DFT results

| Compound | Symmetry | Case | Method | Remark | Result |
|---|---|---|---|---|---|
| GdO3Y | P3m1, No. 156 | - | r²SCAN | - | maximum local spin moment 6.749 μ_B |
| F6LiMoRb2 | Fm-3m, No. 225 | - | GGA-PBE | - | maximum local spin moment 1.662 μ_B |
| F9MgNi2Rb3 | P63/mmc, No. 194 | - | PBE+U | - | maximum local spin moment 1.840 μ_B |
| CrCsF10Sc2 | Pmma, No. 51 | - | r²SCAN | - | maximum local spin moment 2.870 μ_B |
| β-copper pyrophosphate | - | under biaxial strain of +1% in the (100) plane | revTPSS | not the ground state | maximum local spin moment 0.688 μ_B |
| CoZnO2 | P3m1 | +2.4% biaxial strain in the (0001) plane | GGA-PBEsol | - | maximum local spin moment 2.529 μ_B; E_strain 7.388 meV/atom; average of the two in-plane principal stresses (tension taken as positive) 3.873 GPa |
| HfO8Ti2W | Cmmm, No. 65 | -2% uniaxial deformation along [100] | HSEsol | - | maximum local spin moment 0.570 μ_B |
| MnTe2Zn | Cm, No. 8 | - | GGA-PBEsol | - | maximum local spin moment 4.056 μ_B |